Simulation summary

According to r²SCAN molecular dynamics, the recoil ejection of Ga(OH) from the surface of rearranged form of amorphous InGaZnO4 with OH (kick along the outward normal to the group Ga(OH) as a whole, which has 3 Ga-O bonds to the surface and whose Ga lies 2.48 Å below the highest atom, 1.16 nm² cell at 0 K, one trajectory after a recoil of 16.61 eV) (remark: may be off, as the trajectory didn't conserve energy well; a learned potential made the glass) has a kinetic energy of the Ga(OH) centre-of-mass motion normal to the surface after 8.73 fs of 15.32 eV, a kinetic energy of the Ga(OH) centre-of-mass motion normal to the surface after 17.73 fs of 12.93 eV, a kinetic energy of the Ga(OH) centre-of-mass motion normal to the surface after 28.23 fs of 10.15 eV, a kinetic energy of the Ga(OH) centre-of-mass motion normal to the surface after 38.73 fs of 7.84 eV, a kinetic energy of the Ga(OH) centre-of-mass motion normal to the surface after 52.23 fs of 5.76 eV and a kinetic energy of the Ga(OH) centre-of-mass motion normal to the surface after 65.73 fs of 4.95 eV.